r²SCAN predicts that Ag4CdGe2S7 (space group Cc) (remark: without LO-TO splitting) has a highest Γ-point phonon frequency of 415 cm⁻¹. r²SCAN predicts that YLaO₃ (space group Ibca) has a direction-averaged coefficient of linear thermal expansion (CLTE) at room temperature of 7.2 ppm/°C, an average linear thermal expansion coefficient between 300 and 1000 K of 8.2 ppm/°C, an αL (full QHA, 300 K) of 7.4 ppm/°C, a Gruneisen constant at room temperature of 1.35, a thermal pressure coefficient at room temperature of 2.8 MPa/K and a relative volume increase due to zero-point motion of 0.57 % of volume. Experiment gives YLaO3 (Pnma) a linear thermal expansion coefficient of 11.4 10⁻⁶/K (doped with 10 mol% Sr, moist air, dilatometry). r²SCAN predicts that RuLaSi₂ (space group P2₁/m) has a plasma frequency of 3.5 eV, a Fermi-surface rms of the electron group velocity of 0.42 ×10⁶ m/s, a density of states at the Fermi level for both spins of 0.48 per eV per atom, an electron–phonon coupling constant λ of 0.54, a transport EPC parameter of 0.51 and an energy below which phonons contribute 50% of the transport coupling constant λtr of 17 meV. r²SCAN predicts that CaAgInF6 (space group P42nm) has an ω_max of 527 cm⁻¹, an average phonon frequency ⟨ω⟩ of 227 cm⁻¹, a first-moment Debye temperature of 436 K, a widest gap in the phonon density of states of 14 cm⁻¹, a zero-point energy of 42.3 meV per atom and a specific heat capacity at constant volume cV (T = 298 K) of 0.525 J/(g K).